Simulation summary

With DFT-PBE, we obtain for ordered Sn2.5Ge0.5C2 [#44] a V/N of 19.1 Å3/atom.
Calculations on Cu2FeTiSe4 (copper iron titanium selenide) [#121] with DFT-r2SCAN yield a ρ_calc of 5.173 g/cm3, a mean nearest-neighbor separation of 2.418 Å, an a-axis length of 5.645 Å and a mean bond length between the Ti site and its 4 nearest neighbours of 2.423 Å.
Calculations on In2Al5 intermetallic [#166] with PBE+D3(BJ) yield a density of states within about 0.2 eV of the Fermi energy of 0.429 states/eV per atom.
Calculations on Mg2Zn5O7 (magnesium zinc oxide) [#160] with DFT-r2SCAN yield an electron effective mass m* of 0.26 m_0.
Calculations on Cd5Hg3Te8 [Pm] (Pm order with 33% unlike pairs) with DFT-r2SCAN yield an a-axis length of 8.023 Å, a lattice parameter b of 4.644 Å, a unit-cell parameter c of 15.21 Å, a ρ_calc of 6.402 g/cm3, a mean nearest-neighbor separation of 2.841 Å and a conventional unit-cell parameter β of 90.00 degrees.
With PET-OMat-S (machine-learned potential), we obtain for Fe2Rh3In intermetallic [#164] a compression modulus of 166 GPa.
Calculations on KBiTi2O6 [P4/mmm] (on the lattice of KBiHf2O6) with PBE0 yield a calculated lowest direct band-gap energy E_dir of 3.847 eV. Experimentally, unstrained K0.5Bi0.5TiO3 (alloy, P4mm) has an optical gap of 3.01 eV (ceramic, direct-gap Tauc plot, UV-visible Tauc plot).
With MACE-MPA-0 (machine-learned potential), we obtain for IrCo2 intermetallic [#164] (+1.2% uniaxial strain along [0001]) (remark: not the ground state) an E(ε) − E(0) of 2.126 meV/atom and a uniaxial stress (+ tensile, − compressive) of 4.527 GPa.
Calculations on Ti3Pt3Ge2Si [I-4m2] with DFT-PBEsol yield a V/N of 17.2 Å3/atom.
With DFT (LDA), we obtain for NbS7SeW3 [#156] a density of states within about 0.4 eV of the Fermi energy of 0.191 states/eV per atom.
Calculations on CdMnSSe [#8] with SCAN yield a harmonic mean of the directional hole effective masses of 0.333 m_0 and a largest on-site spin moment of 4.426 μB.
With DFT-r2SCAN, we obtain for TaPtGe (tantalum platinum germanide) [#129] (at 6 GPa) a volume strain εV of -3.488 %.
Calculations on half-Heusler BiNiTm with DFT-PBEsol yield a density of states within about 0.2 eV of the Fermi energy of 3.256 states/eV per atom, a Fermi velocity averaged over the Fermi surface of 0.656 10⁵ m/s, a spin polarization P close to the Fermi level of -88.19 % and a largest on-site spin moment of 1.462 μB.
Calculations on CoNi2Si6 [I4/mmm] (at 1.5 GPa) with CHGNet 0.3.0 (machine-learned potential) yield a V/N of 12.9 Å3/atom.
With optB88-vdW, we obtain for P4Si3 [#176] (at 1 GPa) a V/N of 22.1 Å3/atom.
With DFT-PBEsol, we obtain for HfWO5 (hafnium tungsten oxide) [#38] a ρ_calc of 7.473 g/cm3, a mean nearest-neighbor separation of 1.905 Å, an a-axis length of 3.835 Å, a lattice parameter b of 3.834 Å, a unit-cell parameter c of 13.37 Å and a mean bond length between the Hf site and its 5 nearest neighbours of 2.032 Å.
With DFT-PBE, we obtain for ordered AlP0.5As0.25Sb0.25 [#160] (remark: without LO-TO splitting) a top zone-centre optical mode of 435 1/cm.
Calculations on YbGePCl [R3m] with rev-vdW-DF2 yield a ρ_calc of 5.428 g/cm3, a mean nearest-neighbor separation of 2.608 Å, an a-axis length of 3.811 Å, a unit-cell parameter c of 22.77 Å and a mean bond length between the P site and its 6 nearest neighbours of 2.691 Å.
With DFT-r2SCAN, we obtain for ordered AlAs0.5Sb0.5 [#115] (-3% uniaxial strain along [100]) a V/N of 25.7 Å3/atom.
Calculations on TaNb3C4 [Cmmm] (-1% biaxial strain in the (001) plane) with DFT-PBE yield a V/N of 11.1 Å3/atom.
With DFT-PBEsol, we obtain for TiV2NbO8 (titanium vanadium niobium oxide) [#6] (-1.5% uniaxial strain along [001]) a magnetic moment of 0.21 μ_B/atom.
With DFT-PBEsol, we obtain for Ru2CoSn intermetallic [#225] (remark: without LO-TO splitting) a top zone-centre optical mode of 228 1/cm.
With DFT-PBEsol, we obtain for BGaP2 [#46] an electron effective mass m* of 0.34 m_0.
With WC, we obtain for B1 magnesium oxide a ΔHf of -2.88 eV per atom. Measurements on MgO (Fm-3m) find a formation enthalpy of -603 kJ/mol (from combustion enthalpy of the element).